DFT results

When the reaction Co(EtCp)2* → Co(EtCp)* + (EtCp)* on Si-terminated CoSi2(111) precovered with 5.4 Cl per nm² (1.49 nm² cell) is calculated with rev-vdW-DF2 (remark: the saddle has no imaginary mode on a rigid slab; DFT didn't follow the whole path; the saddle is mainly another motion than the bond's breaking), the Co-C distance in the transition state (breaking bond) is 2.15 Å, the net Bader charge on the adsorbate in the transition state is -0.70 e and the zero-point correction to the forward barrier is -0.16 eV.